Simulation summary

| Crystal | Space group | Case | Functional | Remark | Result |
|---|---|---|---|---|---|
| tetragonal Fe2CoNi | P4/mmm | - | MS2 | - | DOS near EF (about ±0.4 eV) 0.888 states/eV per atom; spin polarisation of the electronic states near the Fermi level -66.12 %; largest on-site spin moment 2.886 μ_B |
| Si8CGe7 | Amm2 | - | GFN1-xTB (tight binding) | - | DOS near EF (about ±0.4 eV) 0.085 states/eV per atom |
| orthorhombic MoPt2Si3 | Pmc21 | - | optB88-vdW | - | DOS near EF (about ±0.4 eV) 0.221 states/eV per atom |
| β′-AuZn | - | - | DFT-PBEsol | - | DOS near EF (about ±0.4 eV) 0.242 states/eV per atom |
| orthorhombic NbMoN2 | Pmm2 | - | DFT-PBEsol | - | DOS near EF (about ±0.4 eV) 0.387 states/eV per atom; Voigt–Reuss–Hill shear modulus 208.6 GPa; E_VRH 524.0 GPa; polycrystalline Poisson's ratio ν (Hill average) 0.256 |
| Zr4MoC5 | R-3m | - | DFT-PBE | - | DOS near EF (about ±0.4 eV) 0.259 states/eV per atom |
| Hf2ZrCN2 | I4mm | - | DFT-PBEsol | - | DOS near EF (about ±0.4 eV) 0.246 states/eV per atom |
| trigonal AuCuSn2 | P312 | - | DFT-PBEsol | - | DOS near EF (about ±0.4 eV) 0.349 states/eV per atom |
| rhombohedral Hf3WC4 | R-3m | point defect Vac_{W}^0, 32-atom simulation cell | DFT-PBEsol | - | DOS near EF (about ±0.4 eV) 0.250 states/eV per atom |
| triclinic Si5PC2 | P1 | middle pair | AM05 | - | DOS near EF (about ±0.4 eV) 0.185 states/eV per atom |
| cubic Cs2TaCl6 | Fm-3m | point defect Bi_{Ta}, site fraction 1/4 | DFT-PBE | doubtful: the average over energy may be far from the value at the Fermi level itself, and can even change the other way | DOS near EF (about ±0.4 eV) 0.327 states/eV per atom |
| VCr | Pm-3m | Pt substituting for Cr, 1 in 16 | RPBE | - | DOS near EF (about ±0.4 eV) 0.778 states/eV per atom |
| monoclinic Hf5VC2N4 | Cm | - | DFT-r2SCAN | - | DOS near EF (about ±0.4 eV) 0.203 states/eV per atom; spin polarisation of the electronic states near the Fermi level 1.63 %; largest on-site spin moment 1.541 μ_B |
| L10 NiZn | P4/mmm | point defect Zn_{Ni}^0, 32-atom simulation cell | DFT-PBE | - | DOS near EF (about ±0.4 eV) 0.403 states/eV per atom |
| orthorhombic Mn3Co3Sn2 | Amm2 | - | DFT-r2SCAN | - | DOS near EF (about ±0.4 eV) 0.596 states/eV per atom; spin polarisation of the electronic states near the Fermi level -28.46 %; largest on-site spin moment 3.357 μ_B |
| orthorhombic TaMoS4 | Pmmn | - | r²SCAN+rVV10 | doubtful | DOS near EF (about ±0.4 eV) 0.381 states/eV per atom |
| maldonite (Au2Bi) | - | point defect Cd_{Au}, with 25% cadmium | DFT (LDA) | - | DOS near EF (about ±0.4 eV) 0.334 states/eV per atom |
| TiN | - | point defect P_{N}, site fraction 1/16 | optB88-vdW | - | DOS near EF (about ±0.4 eV) 0.436 states/eV per atom |
| monoclinic HfZr7N8 | C2/m | point defect Vac_{Zr}^0 (site 4 of 4), 32-atom simulation cell | r²SCAN+D3(BJ)-ATM | - | DOS near EF (about ±0.4 eV) 0.269 states/eV per atom |
| monoclinic Sc3B5As8 | Pm | point defect Se_{As} (site 8 of 8), site fraction 1/16 | DFT-PBE | - | DOS near EF (about ±0.4 eV) 0.285 states/eV per atom |
| CuSnO2 | - | Ag substituting for Cu in a sheet, 11.1% Ag | DFT-PBE | doubtful | DOS near EF (about ±0.4 eV) 0.341 states/eV per atom |
| monoclinic BaPb | P21/m | - | DFT-PBE | - | DOS near EF (about ±0.4 eV) 0.508 states/eV per atom |
| Ti2RuAl3 | I-4m2 | Ge substituting for Al (next to 6 Al and 6 Ti), 16.7% Ge | revPBE | - | DOS near EF (about ±0.4 eV) 0.558 states/eV per atom |
| hexagonal TiNb4AlC2 | P-6m2 | point defect Cd_{Al}, site fraction 1/4 | DFT-PBEsol | doubtful: the cells may differ in a second way, such as a distortion that only some of them made, so their differences needn't come from the stated change | DOS near EF (about ±0.4 eV) 0.711 states/eV per atom |
| TiGaAl | I-4m2 | Sn substituting for Al (next to 8 Al and 4 Ti), 1 in 8 | TPSS | - | DOS near EF (about ±0.4 eV) 0.475 states/eV per atom |
| θ-Al2Cu | - | point defect Pd_{Cu}, site fraction 1/8 | DFT-PBE | - | DOS near EF (about ±0.4 eV) 0.356 states/eV per atom |
| trigonal W2MoCrN4 | P-3m1 | point defect Ni_{Cr}, site fraction 1/4 | DFT (LDA) | - | DOS near EF (about ±0.4 eV) 0.481 states/eV per atom; spin polarisation of the electronic states near the Fermi level 2.02 %; net spin magnetic moment per cell 3.313 μ_B; largest on-site spin moment 0.778 μ_B |
| monoclinic PdTaNbS6 | Cm | - | DFT (LDA) | - | DOS near EF (about ±0.4 eV) 0.173 states/eV per atom |
| Hf2SSe2Te | P3m1 | neutral Hf interstitial, 24-atom cell | r²SCAN+D3(BJ) | - | DOS near EF (about ±0.4 eV) 0.286 states/eV per atom |
| tetragonal Ru5Cu2Al7 | P4/mmm | point defect Ge_{Al} (site 2 of 4), with 14.3% germanium | DFT-PBE | - | DOS near EF (about ±0.4 eV) 0.433 states/eV per atom |
| cubic YHfNi4 | F-43m | - | DFT-r2SCAN | - | DOS near EF (about ±0.4 eV) 0.674 states/eV per atom; ΔH_mix relative to HfNi2 (Fd-3m) and YNi2 (Fd-3m) 57.28 meV/atom |
| rhombohedral Cs3RbAu7Sn2 | R3m | - | DFT-PBEsol | - | DOS near EF (about ±0.4 eV) 0.264 states/eV per atom; ΔH_mix relative to Cs4Au7Sn2 (R-3m) and Rb4Au7Sn2 (R-3m) 1.811 meV/atom |